Simulation summary

With ωB97X-D3(BJ), we obtain for the vapor-phase ligand metathesis of Ga(CH3)3 with GeH4 giving GaH(CH3)2 and GeH3CH3 a Ga-H distance (new bond, first product) of 1.58 angstrom, a MBO(Ga–H) for the new bond in the first product of 0.94, a Hirshfeld charge of Ga in the first product of 0.47 e, a length of the new germanium–carbon bond in the second reaction product of 1.95 angstrom, a second-product Mayer bond order for the newly created Ge–C bond of 1.06 and a net charge on Ge in the second product from Hirshfeld population analysis of 0.28 e.

Calculations on the gas-phase ligand exchange GaH(C2H5)2 + SiH4 → GaH2(C2H5) + SiH3CH2CH3 with ωB97X-D3(BJ) yield a Ga-H distance (new bond, first product) of 1.57 angstrom, a MBO(Ga–H) for the new bond in the first product of 0.95, a Hirshfeld charge of Ga in the first product of 0.42 e, a length of the new silicon–carbon bond in the second reaction product of 1.87 angstrom, a second-product Mayer bond order for the newly created Si–C bond of 1.06 and a net charge on Si in the second product from Hirshfeld population analysis of 0.30 e.